DFT results

compound & case & theory & remark & ΔEB(O 1s, initial state) with respect to the pristine-film O average [eV] & ΔEB(O 1s, initial state) with respect to the same site in the defect-free cell [eV] \\
\hline
amorphous In2O3 & O atom (bonded to 4 In; 2.71 Å from the defect) at an O vacancy (charge +2; the missing O was bonded to 4 In; nearest metals In at 2.2 Å, In at 2.6 Å, In at 2.7 Å, In at 2.8 Å and In at 3.6 Å) & r²SCAN & not checked against measurements; a learned potential made the glass; includes a lasting rearrangement of the glass; without the cell's charged background, about 0.2 eV higher per unit of positive charge; with the core hole its sign may differ & 0.13 & 0.31 \\